First-principles data

At the TASK on r²SCAN+rVV10 geometries level, HfS2 (P-3m1) with V replacing 4.17% of the Hf atoms, i.e. 6.2×10²⁰ V atoms per cm³ (bulk layered compound, periodic impurities in the neutral charge state, lattice vectors from r2SCAN+rVV10 before doping, SOC off) (remark: not checked against measurements) shows a theoretical centroid of the second-lowest majority-spin V-d-derived gap state relative to E_VBM of 0.66 eV, a theoretical bottom of the second-lowest majority-spin V d level in the gap (above the valence band edge) of 0.63 eV, a theoretical top of the second-lowest majority-spin V d level in the gap (above the valence band edge) of 0.67 eV, a second-lowest majority-spin V-d gap level occupancy of 0.0 % and a share on V of the second-lowest majority-spin V d level in the gap of 81 %.